Within ωB97X-D3(BJ), gaseous TaHCl3 (name: trichlorohydridotantalum) is found to have a max. bond angle Cl-Ta-H of 113 deg.